AlIn in P-6m2; GGA-PBEsol (remark: doubtful); mean magnitude of the group velocity on the Fermi surface 15.73 10⁵ m/s
ZnSnS₂ in P4mm, no. 99; rev-vdW-DF2; mean magnitude of the group velocity on the Fermi surface 4.355 10⁵ m/s
L12 PdCu₃ in Pm-3m, no. 221; r²SCAN (remark: doubtful); mean magnitude of the group velocity on the Fermi surface 6.776 10⁵ m/s
L12 TiPd₃; optB88-vdW; mean magnitude of the group velocity on the Fermi surface 2.461 10⁵ m/s; G_Hill 86.72 GPa; aggregate Young's modulus Y (VRH) 225.2 GPa; C11 267.7 GPa; C12 145.5 GPa; C44 109.7 GPa